First-principles data

1. Pd$_6$Cu$_5$Ge in Immm, neutral Pd on the Cu site (next to 6 Cu and 8 Pd), 24-atom supercell, referenced to the pure elements: DFT-LDA (remark: doubtful: it includes the strain energy of another functional's geometry) ΔE$_f$ 0.15 eV
2. Ta$_3$Nb$_4$Fe in P4/mmm, neutral vacant Nb site (8-fold site), 32-atom supercell, referenced to the pure elements: GGA-PBEsol ΔE$_f$ 3.14 eV
3. PtSnNb$_2$S$_8$, neutral Pt on the Nb site (site 2 of 2) in a sheet, 36-atom supercell, referenced to the pure elements: HSE (remark: doubtful: it includes the strain energy of another functional's geometry) ΔE$_f$ 2.04 eV
4. AuCu3-type YTl$_3$, neutral Y on the Tl site, supercell size: 32 atoms, chemical potential limit: Tl-rich: r²SCAN ΔE$_f$ 0.87 eV
5. CoPdO$_3$ in R$\bar{3}$, neutral Co self-interstitial, 40-atom supercell, referenced to the pure elements: SCAN (remark: doubtful: it includes the strain energy of another functional's geometry) ΔE$_f$ 0.80 eV
6. Rh3NiAl4 in P4/mmm, neutral Rh-on-Al antisite (8-fold site), 32-atom cell, from the pure elements: GGA-PBEsol ΔE$_f$ 2.97 eV
7. Zr$_6$Al$_2$P in P31m, neutral Zr on the Al site, 54-atom supercell, referenced to the pure elements: r²SCAN ΔE$_f$ 1.68 eV
8. Ba4LaSn3O12 in Im-3m, neutral O vacancy (next to 1 Sn), 40-atom cell, from the pure elements: GGA-PBEsol ΔE$_f$ 0.36 eV
9. HfTiSi in Pnma, neutral vacant Si site, 24-atom supercell, referenced to the pure elements: TM (remark: doubtful: it includes the strain energy of another functional's geometry) ΔE$_f$ 4.08 eV
10. ordered Ge$_{0.3125}$Si$_{0.6875}$ in Cm, neutral vacant Ge site (site 4 of 5), supercell size: 32 atoms, chemical potential limit: Ge-rich: HSE (remark: doubtful: it includes the strain energy of another functional's geometry) ΔE$_f$ 3.37 eV
11. La3Ag5Zn6 in C2/m, neutral Ag-on-La antisite (17-fold site), 28-atom cell, from the pure elements: HSE (remark: doubtful: it includes the strain energy of another functional's geometry) ΔE$_f$ 1.97 eV
12. Ga6AsSb5 in C2, neutral F interstitial, 36-atom cell, from the pure elements: GGA-PBEsol ΔE$_f$ -2.07 eV
13. Si$_5$C in P2/m, neutral vacant Si site (site 5 of 5), supercell size: 48 atoms, chemical potential limit: Si-rich: GGA-PBEsol ΔE$_f$ 0.93 eV
14. ordered Cd$_{0.625}$Hg$_{0.375}$S$_{0.5}$Se$_{0.5}$ in R3m, neutral Se self-interstitial, 48-atom supercell, referenced to the pure elements: r²SCAN ΔE$_f$ 1.13 eV
15. Pt2Cu2Al in R-3m, neutral Cu-on-Al antisite, 35-atom cell, from the pure elements: r²SCAN ΔE$_f$ -0.03 eV
16. Pd15AuIn4 in P4/mmm, neutral Au-on-In antisite (site 2 of 2), 40-atom cell, from the pure elements: r²SCAN ΔE$_f$ 1.66 eV